According to PBEsol, the (100) surface plane of tetragonal Cu2PS4 (space group I-42m) (13.3 Å film) has a calculated bandgap energy of 0.00 eV. At the SG4 level, a film, in (100) orientation, of ZnCu2Au (about 8 Å thick, with Hg for the outermost Au) shows a calculated bandgap energy of 0.00 eV. According to HSE06, the (110) surface plane of monoclinic HfCu2Se3 (space group C2/m) (3.7 Å film) has a calculated bandgap energy of 2.12 eV. At the HSE06 level, a film, in (010) orientation, of Rh2Sc7Se2 (about 14 Å thick (on the ordered crystal's own axes), with Ru for the outermost Rh) shows a calculated bandgap energy of 0.00 eV. According to EV93, trigonal Sn3SiO8 (space group P3m1) has a calculated bandgap energy of 2.31 eV. According to HSE06, the (11-20) surface plane of hexagonal CuAgSr (space group P-6m2) (13.4 Å film) has a calculated bandgap energy of 0.00 eV. According to HSE06, the (110) surface plane of tetragonal CoMo4Ta5 (space group P4/mmm) (4.5 Å film) has a calculated bandgap energy of 0.00 eV. At the MS1 level, the (110) surface plane of tetragonal Pt5Cr (space group P4/mmm) (3.8 Å film) shows a calculated bandgap energy of 0.00 eV.